gaseous TaF3 (name: tantalum trifluoride) was studied in G0W0@ωB97X-D3(BJ)//ωB97X-D3(BJ) (remark: not checked against measurements), where its binding energy of the occupied level numbered 1 from the HOMO, degenerate sets counted once equals 7.9 eV, its binding energy of the occupied level numbered 2 from the HOMO, degenerate sets counted once equals 16.0 eV, its binding energy of the occupied level numbered 3 from the HOMO, degenerate sets counted once equals 16.4 eV, its binding energy of the occupied level numbered 4 from the HOMO, degenerate sets counted once equals 17.5 eV, its binding energy of the occupied level numbered 5 from the HOMO, degenerate sets counted once equals 36.5 eV and its binding energy of the occupied level numbered 6 from the HOMO, degenerate sets counted once equals 37.4 eV.

A pair made of substitutional N on the S site and substitutional Ta on the W site in tungstenite (WS$_{2}$) (P6$_{3}$/mmc, No. 194) (2H polytype, at the measured lattice, charge 0, Cs symmetry, local vibrational mode: the highest of 4) was studied in GGA-PBEsol, where its harm. freq. equals 621 1/cm.